Task: estimate the ωB97M-V//ωB97X-D3(BJ) result for gaseous CH2BrI (name: bromoiodomethane).
Answer: ΔE for cation relaxation from the neutral equilibrium structure to a rearranged structure -0.28 eV

Task: estimate the PBEsol result for HfO₂:(Al,Ta) in the polar Pca2₁ phase, on 3.12% and 3.12% of cation sites respectively (zero stress, one Hf₃₀AlTaO₆₄ special quasirandom structure (SQS)) (remark: not checked against measurements).
Answer: calculated energy band gap (counting any defect levels) 3.66 eV